First-principles data

Task: estimate the LDA result for the (11-20) face of BaMgAgGa (No. 160) (7.0 Å thick film).
Answer: workfunction 3.10 eV

Q: What does r2SCAN give for the (10-10) surface of Sc2Au3In (P-3m1) (4.1 Å film)?
A: The workfunction is 3.75 eV.

Task: estimate the LDA result for a free-standing 2D crystal of Zr2TiSe3Te3 (No. 8) (1 monolayer) (remark: doubtful).
Answer: workfunction 5.23 eV

Task: estimate the PBEsol result for the (110) face of TiTa2C2 (No. 15) (13.3 Å thick film).
Answer: workfunction 3.86 eV

Q: What does HSE12 give for the (110) face of MgTiZn2 (No. 225) (4.5 Å thick film)?
A: The workfunction is 3.81 eV.

Q: What does LDA give for a (100) film of IrB (about 8 Å thick, with Pt for the outermost Ir)?
A: The workfunction is 5.42 eV.

Q: What does TASK give for a neutral Mg vacancy defect (Vac_Mg) in a sheet of Mg2SeI2 (35-atom supercell)?
A: The workfunction is 6.65 eV.

Task: estimate the HSE06 result for the (110) face of Ti4VGa5 (No. 123) (3.9 Å thick film).
Answer: workfunction 3.79 eV